First-principles data

1. ferroelectric orthorhombic HfO2, complex formed by a substitutional Ta impurity at the Hf site and a substitutional La impurity at the Hf site, charge -3, spin 1/2, about C1 symmetry, nucleus: O with 2 Hf at 2.03 to 2.09 Å and 1 Ta at 2.09 Å, 2.09 Å from the atom with the most spin: r²SCAN on HSE06 geometries (remark: the electron may be partly the host's own; in a test radical the isotropic part was over 25% off the all-electron value) isotropic ¹⁷O hyperfine coupling a -3.27 MHz, axial ¹⁷O hyperfine coupling b (A∥ = a + 2b) -4.06 MHz
2. m-ZrO2, substitutional Ni impurity at the Zr site, charge +2, spin 1, about C1 symmetry, nucleus: O with 3 Zr at 2.15 to 2.23 Å, 2.57 Å from the atom with the most spin: PBEsol on HSE06 geometries (remark: a lower, rearranged state exists) isotropic ¹⁷O hyperfine coupling a -12.8 MHz, axial ¹⁷O hyperfine coupling b (A∥ = a + 2b) -41.9 MHz, quadrupole coupling eQVzz/h of ¹⁷O -7.64 MHz, net spin on the atom (in its Voronoi cell) 0.546 electrons
3. α-Al2O3 (R-3c), Tc on Al's site, charge +2, spin 1, about C1 symmetry, nucleus: O with 1 Tc at 1.85 Å and 3 Al at 1.90 to 2.12 Å, 1.85 Å from the atom with the most spin: PBEsol on HSE06 geometries isotropic ¹⁷O hyperfine coupling a 0.66 MHz, axial ¹⁷O hyperfine coupling b (A∥ = a + 2b) -6.59 MHz, quadrupole coupling eQVzz/h of ¹⁷O -2.30 MHz, net spin on the atom (in its Voronoi cell) 0.082 electrons
4. HfSiO4 (I41/amd), N on O's site next to Y on Hf's site, charge 0, spin 1, about Cs symmetry, nucleus: O with 1 Si at 1.62 Å, 1 Hf at 2.18 Å and 1 Y at 2.25 Å, 2.67 Å from the atom with the most spin: HSE06 hybrid DFT isotropic ¹⁷O hyperfine coupling a -4.65 MHz, axial ¹⁷O hyperfine coupling b (A∥ = a + 2b) -1.56 MHz, quadrupole coupling eQVzz/h of ¹⁷O -3.04 MHz, field-gradient asymmetry η 0.72, net spin on the atom (in its Voronoi cell) 0.018 electrons, net s spin on the atom (in its PAW sphere) 0.001 electrons
5. HfZrO4 (Pc, No. 7), complex formed by a substitutional Si impurity at the Hf site and a substitutional La impurity at the Hf site, polar orthorhombic phase, Hf and Zr in alternate (001) planes, charge 0, spin 1/2, about C1 symmetry, nucleus: O with 2 Hf at 2.07 to 2.12 Å and 1 Zr at 2.14 Å, 2.55 Å from the atom with the most spin: DD-PBE0 on HSE06 geometries (remark: a lower, rearranged state exists) isotropic ¹⁷O hyperfine coupling a -9.19 MHz, axial ¹⁷O hyperfine coupling b (A∥ = a + 2b) -9.30 MHz, quadrupole coupling eQVzz/h of ¹⁷O 1.51 MHz, net spin on the atom (in its Voronoi cell) 0.053 electrons
6. C-type Y2O3, substitutional Sb impurity at the Y site, charge +1, spin 1/2, on the Y site with 6 O at a mean 2.28 Å, about C3 symmetry, nucleus: O with 1 Sb at 2.12 Å and 3 Y at 2.32 to 2.40 Å, 2.12 Å from the atom with the most spin, mean of 3 alike: DD-PBE0 on HSE06 geometries (remark: this charge is never the stable one) isotropic ¹⁷O hyperfine coupling a -53.0 MHz, axial ¹⁷O hyperfine coupling b (A∥ = a + 2b) -12.8 MHz, quadrupole coupling eQVzz/h of ¹⁷O -4.52 MHz, net spin on the atom (in its Voronoi cell) 0.082 electrons
7. alpha-quartz SiO2 (P3_221, No. 154), complex formed by Li in an interstitial position and a substitutional B impurity at the Si site, charge -1, spin 1/2, about C1 symmetry, nucleus: O with 2 Si at 1.60 to 1.75 Å and 1 Li at 2.09 Å, 1.75 Å from the atom with the most spin: PBEsol on HSE06 geometries (remark: this charge is never the stable one) isotropic ¹⁷O hyperfine coupling a -197 MHz, axial ¹⁷O hyperfine coupling b (A∥ = a + 2b) -13.1 MHz, quadrupole coupling eQVzz/h of ¹⁷O -4.53 MHz, net spin on the atom (in its Voronoi cell) 0.108 electrons
8. rutile GeO2 (P4_2/mnm, No. 136), substitutional Rh impurity at the Ge site, charge +1, spin 1, about D2h symmetry, nucleus: O with 3 Ge at 1.88 to 1.90 Å, 3.92 Å from the atom with the most spin, mean of 8 alike: r²SCAN on HSE06 geometries (remark: in a test radical the isotropic part was over 25% off the all-electron value) isotropic ¹⁷O hyperfine coupling a -0.74 MHz, axial ¹⁷O hyperfine coupling b (A∥ = a + 2b) -0.80 MHz
9. β-Ga2O3 (C2/m), Ge on Ga's site next to interstitial O, charge 0, spin 1/2, on the Ga site with 4 O at a mean 1.84 Å, about C1 symmetry, nucleus: O with 3 Ga at 1.86 to 1.95 Å and 1 O at 2.00 Å, 2.0 Å from the atom with the most spin: r²SCAN on HSE06 geometries (remark: this charge is never the stable one; in a test radical the isotropic part was over 25% off the all-electron value) isotropic ¹⁷O hyperfine coupling a -93.3 MHz, axial ¹⁷O hyperfine coupling b (A∥ = a + 2b) -56.9 MHz
10. monoclinic InGaZnO4 (P2/m, No. 10), substitutional Rh impurity at the Ga site, Ga and Zn ordered in rows, charge 0, spin 1, about Cs symmetry, nucleus: O with 1 Rh at 2.01 Å and 3 In at 2.21 to 2.24 Å, 2.01 Å from the atom with the most spin: HSE06 hybrid DFT isotropic ¹⁷O hyperfine coupling a -0.91 MHz, axial ¹⁷O hyperfine coupling b (A∥ = a + 2b) 1.73 MHz, quadrupole coupling eQVzz/h of ¹⁷O -3.45 MHz, field-gradient asymmetry η 0.08, net spin on the atom (in its Voronoi cell) 0.007 electrons, net p spin on the atom (in its PAW sphere) -0.001 electrons
11. antiferrodistortive SrTiO3, substitutional Os impurity at the Ti site, charge -1, spin 1/2, about C4h symmetry, nucleus: O with 1 Ti at 1.90 Å, 1 Os at 1.99 Å and 2 Sr at 2.70 Å, 1.99 Å from the atom with the most spin, mean of 4 alike: DD-PBE0 on HSE06 geometries (remark: some of the distortion may be the host's own) isotropic ¹⁷O hyperfine coupling a -0.66 MHz, axial ¹⁷O hyperfine coupling b (A∥ = a + 2b) -6.98 MHz, quadrupole coupling eQVzz/h of ¹⁷O -3.08 MHz, net spin on the atom (in its Voronoi cell) 0.060 electrons
12. rutile SnO2 (P42/mnm), Cr on Sn's site, charge +1, spin 1/2, about D2h symmetry, nucleus: O with 3 Sn at 2.04 to 2.09 Å, 3.79 Å from the atom with the most spin, mean of 4 alike: HSE06 hybrid DFT (remark: the ground state is unsure) isotropic ¹⁷O hyperfine coupling a -3.27 MHz, axial ¹⁷O hyperfine coupling b (A∥ = a + 2b) -0.78 MHz, quadrupole coupling eQVzz/h of ¹⁷O 6.71 MHz, field-gradient asymmetry η 0.17, net spin on the atom (in its Voronoi cell) 0.002 electrons, net p spin on the atom (in its PAW sphere) 0.001 electrons